First-principles data

- SmMoO$_4$ (space group I4$_1$/amd): DFT (r2SCAN) formation energy -2.78 eV/atom
- SrPt$_4$ZnSb (space group P$\bar{1}$): r²SCAN+SOC density of states within about 0.4 eV of the Fermi level 0.312 states/eV per atom